HSE06+D3(BJ) run on 1T-vanadium diselenide, point defect Br_Se, on 1 of 18 sublattice sites (remark: doubtful) finished: cell spin magnetic moment = 4.034 μ_B, max. atomic spin moment m_s = 1.614 μ_B
DFT (PBEsol) run on Mg2Cd2Hg4Te7Se (I4mm) finished: DOS near E_F (about ±0.4 eV) = 0.431 states/eV per atom
hybrid DFT (HSE06) run on C15 CeNi2, point defect La_Ce, on 1 of 8 sublattice sites finished: DOS near E_F (about ±0.4 eV) = 1.042 states/eV per atom
hybrid DFT (HSE06) run on Sr2SbSnP (P2_1/m), (010) surface plane, 13.2 Å slab finished: electron affinity (EA) = 3.31 eV
DFT (r2SCAN) run on Hf2TiCN2 (P-3m1), point defect Nb_Hf, on 1 of 8 sublattice sites finished: unit cell dimension a = 3.165 Å, unit-cell edge length c = 7.679 Å, ⟨d_NN⟩ (dopant site, 6-fold coordination) = 2.256 Å, relative change in volume per atom = -0.773 %
hybrid DFT (HSE06) run on SrPdZnSn2, (100) film, ca. 9 Å thick, in the ordered crystal's own setting, outermost Pd sites occupied by Pt finished: calculated electronic band gap = 0.00 eV
MACE-MPA-0 (machine-learned potential) run on MoReSe4 (Cm), sheet, 1 layer (remark: doubtful: it includes the strain energy of another functional's geometry) finished: formation energy per atom = -0.45 eV atom⁻¹
DFT (r2SCAN) run on NbNi2 (Cmcm), (100) surface plane, 7.8 Å slab finished: E_vac − E_F = 5.13 eV
hybrid DFT (HSE06) run on Ni2CuAl3 (P2_1/m), point defect V_Ni^{×} (site 1 of 2), 24-atom supercell, elemental reference states (remark: doubtful: it includes the strain energy of another functional's geometry) finished: defect formation enthalpy ΔH_f = 1.43 eV
DFT (PBEsol) run on CaZrSi2O7 (C2), point defect B_Si, on 1 of 6 sublattice sites finished: cell spin magnetic moment = 1 μ_B, max. atomic spin moment m_s = 0.408 μ_B
DFT (PBEsol) run on Mg2YPd5 (I4/mmm), point defect Cd_Mg, on 1 of 8 sublattice sites finished: DOS near E_F (about ±0.4 eV) = 0.344 states/eV per atom
DFT (PBEsol) run on SrIrIn2, (001) film, t ≈ 8 Å, outermost In atoms replaced with Ga (remark: doubtful) finished: E_vac − E_F = 3.75 eV
MACE-MPA-0 (machine-learned potential) run on Ti3Ni3GeSi2 (P-62m) finished: volume = 13.5 A^3/atom
HSEsol run on ZnAl2O4 spinel (Fd-3m), Zr substituting for Zn, 1 in 8 (remark: doubtful: the moment doesn't fit the electron count, so bands are partly filled on this k-mesh) finished: calculated widest band gap in the vicinity of the Fermi level = 5.750 eV, calculated gap between the highest occupied and lowest unoccupied levels = 0.000 eV, cell spin magnetic moment = 1.75 μ_B, max. atomic spin moment m_s = 1.229 μ_B
MACE-MPA-0 (machine-learned potential) run on BaGeOsO6 (P312) finished: elastic constant C44 = 28.28 GPa, Poisson's ratio from the Hill-averaged bulk and shear moduli = 0.328, aggregate compressional wave velocity V_P = 4.621 km s⁻¹, speed of sound (shear waves, polycrystal) = 2.338 km s⁻¹, elastic Debye temperature θ_D = 315.2 K
hybrid DFT (HSE06) run on SrFe2Se4 (I4/m) finished: magnetic moment = 0.86 μ_B/atom